When the (10-10) surface plane of discandium carbide (space group P-3m1, #164) (slab thickness = 8.5 Å) is calculated with MS-PBEl, the work function is 2.66 eV. When a (001) film of MnSi2 (about 15 Å thick, with Sn for the outermost Si) is calculated with r2SCAN (remark: doubtful), the work function is 4.81 eV. When the (001) surface plane of CrHf2N3 (space group Immm, #71) (slab thickness = 9.2 Å) is calculated with HSE06, the work function is 3.71 eV. When a neutral selenium monovacancy in a sheet of Ta2Te2Se (calculated in a cell of 30 atoms) is calculated with LDA (remark: doubtful), the work function is 4.86 eV. When the (110) surface plane of Rh2FeTi3 (space group P4/mmm, #123) (slab thickness = 4.1 Å) is calculated with LDA, the work function is 4.47 eV. We ran WC on the (11-20) surface of YHfP2 (space group R-3m) (7.6 Å film) and found that its work function is 3.50 eV. When the (100) surface plane of IrCaB (space group C2/m, #12) (slab thickness = 7.0 Å) is calculated with TASK, the work function is 3.36 eV. When the (010) surface plane of Pd3PtMg2 (space group Cmmm, #65) (slab thickness = 12.1 Å) is calculated with r²SCAN+SOC, the work function is 4.44 eV.